Calculations on Cd1 Pd5 Se1 (space group P4/mmm, No. 123) with DFT (PBEsol) yield a density of states within about 0.2 eV of the Fermi energy of 0.275 states/eV per atom. With DFT (r2SCAN), we obtain for In3 P1 Sb2 (space group I4/mmm, No. 139) (at p = 3 GPa) a density of states within about 0.2 eV of the Fermi energy of 0.517 states/eV per atom. Calculations on F1 Hg2 (space group P-3m1, No. 164) (lattice parameters set to Ag₂F values) with DFT (PBEsol) yield a density of states within about 0.2 eV of the Fermi energy of 0.274 states/eV per atom and an average Fermi velocity of 7.688 10⁵ m/s. Calculations on AgInTe2 (space group R3m) with DFT (PBEsol) yield a density of states within about 0.2 eV of the Fermi energy of 0.482 states/eV per atom and an average Fermi velocity of 6.167 10⁵ m/s.